DFT results

When a neutral zirconium vacancy (site 1 of 2) in Zr₄SnC₂Sb (P6̄m2, no. 187) (32-atom simulation cell, with respect to the elemental phases) is calculated with BEEF-vdW (remark: doubtful), the formation energy E_f is 3.77 eV.
When neutral hydrogen in an interstitial position in ordered Ge₃.₅Si₃.₅C (Cm, no. 8) (32-atom simulation cell, with respect to the elemental phases) is calculated with hybrid DFT (HSE06) (remark: doubtful: it includes the strain energy of another functional's geometry), the formation energy E_f is 0.18 eV.
We ran DFT (r2SCAN) on a neutral N vacancy (next to 1 Ti and 5 Zr) in Zr3TiN4 (Cmmm) (32-atom cell, from the pure elements) and found that its formation energy E_f is 3.48 eV.
When a neutral Ba interstitial in Ba2Au4AlGe3 (P-4m2) (30-atom cell, from the pure elements) is calculated with AM05 (remark: doubtful: it includes the strain energy of another functional's geometry), the formation energy E_f is 2.47 eV.
When a neutral Sb vacancy (site 1 of 6) in In5Ga2AsSb6 (P1) (28-atom cell, from the pure elements) is calculated with MACE-MPA-0+D3(BJ) (machine-learned potential), the formation energy E_f is 1.70 eV.
When neutral carbon on the germanium site (site 1 of 4) in Ge₂Si₃C₂ (Cm, no. 8) (42-atom simulation cell, with respect to the elemental phases) is calculated with PET-OMat-S (machine-learned potential), the formation energy E_f is -1.13 eV.
We ran N12 on a neutral O vacancy in CuAl2O4 (Fd-3m) (28-atom cell, from the pure elements) (remark: doubtful: it includes the strain energy of another functional's geometry) and found that its formation energy E_f is 2.70 eV.
We ran hybrid DFT (HSE06) on a neutral niobium vacancy (site 3 of 5) in TaNb₁₄Rh (P4/mmm, no. 123) (32-atom simulation cell, with respect to the elemental phases) (remark: doubtful: it includes the strain energy of another functional's geometry) and found that its formation energy E_f is 3.28 eV.
When a neutral Se vacancy (site 1 of 4) in RbTi5Se8 (C2/m) (28-atom cell, from the pure elements) is calculated with DFT (r2SCAN), the formation energy E_f is 3.74 eV.
We ran rMS-RPBEl on neutral tellurium on the selenium site (site 6 of 6) in ordered HfSe₁.₅Te₀.₅ (P3m1, no. 156) (36-atom simulation cell, with respect to the elemental phases) (remark: doubtful: it includes the strain energy of another functional's geometry) and found that its formation energy E_f is 0.85 eV.
When a neutral antimony vacancy (site 1 of 7) in InGa₇PSb₇ (Cm, no. 8) (32-atom simulation cell, with respect to the elemental phases) is calculated with MACE-MPA-0 (machine-learned potential), the formation energy E_f is 2.00 eV.
We ran DFT (r2SCAN) on a neutral gallium vacancy in Ga₂Sn₂Bi (I4/mmm, no. 139) (25-atom simulation cell, with respect to the elemental phases) (remark: doubtful: the cells may differ in a second way, such as a distortion that only some of them made, so their differences needn't come from the stated change) and found that its formation energy E_f is -0.25 eV.
When neutral copper on the tin site in Pd₂CuSn (P4/mmm, no. 123) (32-atom simulation cell, with respect to the elemental phases) is calculated with r2SCAN+D3(BJ), the formation energy E_f is 0.56 eV.
When a neutral barium vacancy (9-fold site) in Ba₆Au₂Al (Fmmm, no. 69) (27-atom simulation cell, with respect to the elemental phases) is calculated with DFT (PBEsol), the formation energy E_f is 1.06 eV.
We ran hybrid DFT (HSE06) on neutral interstitial tellurium in Sc₄P₃Te (P6₃/mmc, no. 194) (48-atom simulation cell, with respect to the elemental phases) (remark: doubtful: it includes the strain energy of another functional's geometry) and found that its formation energy E_f is 5.07 eV.
When a neutral S vacancy (site 3 of 5) in MgZn5S5Se (Pm) (24-atom cell, from the pure elements) is calculated with DFT-LDA, the formation energy E_f is 3.82 eV.